Calculated properties

We ran PBEsol on r2SCAN+rVV10 geometries on a short-circuited TiN(001)/PbZr₀.₅Ti₀.₅O₃(001)/TiN(001) heterostructure with PbZr₀.₅Ti₀.₅O₃ in the tetragonal P4mm phase (16 cation planes thick, ending in (Zr,Ti)O2 below and PbO above, ordered alloy, rock-salt TiN strained to fit the film, abrupt single-domain model) (remark: not checked against measurements; the electrode is strained by up to 5.5%) and found that its up-polarity energy with respect to down polarity is 0.61 J/m^2.
We ran spin-polarized r2SCAN+rVV10 on geometries relaxed without spin on a shorted capacitor of wurtzite Al0.67Sc0.33N (0001) on Pt(111) and under Zr-ended ZrN(111) (8 cation planes thick, ordered alloy with zigzag chains of the rarer cation, fcc Pt and rock-salt ZrN strained to fit the film, abrupt single-domain model) (remark: not checked against measurements) and found that its up-polarity energy with respect to down polarity is 2.12 J/m^2.